Ti7AlH2 (space group Fm-3m); r2SCAN; magnetization M 0.00 μB per atom
Sc2Ir5B3 (space group P4/mbm); PBE; magnetization M 0.00 μB per atom